## orthorhombic perovskite thulium orthoferrite
r2SCAN+U+rVV10 results
density: 8.34 g/cm^3
decomposition energy ΔE_d (compound minus competing phases): -39 meV/atom
measured: density 8.155 g/cm³ (single crystal, X-ray density, X-ray diffraction)

## CuHg2BSe4 in I-4
r2SCAN+rVV10 results
density: 7.44 g/cm^3
decomposition energy ΔE_d (compound minus competing phases): 38 meV/atom
atomization energy per atom: 3.04 eV/atom

## C2Cl4F2 in C2/m
r2SCAN+D4 results
density: 2.15 g/cm^3
decomposition energy ΔE_d (compound minus competing phases): 44 meV/atom

## MgBe3Te4 in #215
r²SCAN results
density: 4.60 g/cm^3
decomposition energy ΔE_d (compound minus competing phases): 69 meV/atom
atomization energy per atom: 3.32 eV/atom